Q: What does r2SCAN meta-GGA give for Al2 Ca1 Mn1 Pt6 in I4/mmm?
A: The shear modulus is 51 GPa and the Young modulus is 138 GPa.